DFT results

pristine NiAl(110), surface Ni atom (bonded to 6 Al and 4 Ni, and to W of the adsorbate; 0.2 Å below the adsorbate-free surface's top heavy atom) beside reacted WF6 (split into F5W (on Al and Ni) and F (on Al)), θ = 1.08 nm⁻² by r2SCAN ΔSCF on r2SCAN+rVV10 geometries (remark: its lab check passed, but had no case like this; other products may be lower) => Ni 2p3/2 binding energy (referenced to the Fermi level, calibrated to one measured line) 853.48 eV, XPS chemical shift of Ni 2p3/2 from the substrate component 0.61 eV, initial-state component of the Ni 2p3/2 binding energy shift with respect to the substrate line 0.80 eV, final-state term of ΔEB(Ni 2p3/2) relative to the substrate peak -0.19 eV
clean NiSi(010) surface (indexed in Pnma with b as the shortest axis), surface Ni atom (bonded to 5 Si, and to Se of the adsorbate; level with the adsorbate-free surface's top heavy atom) beside reacted H2Se (split into Se (on Ni and Si) and 2 × H (on Si)), θ = 0.89 nm⁻² by PBEsol ΔSCF on r2SCAN+rVV10 geometries (remark: its lab check passed, but had no case like this; the thin slab distorts; the surface is metastable, as it has a lower form; its calibration, in a metal, may not carry over; other products may be lower) => Ni 2p3/2 binding energy (referenced to the Fermi level, calibrated to one measured line) 853.02 eV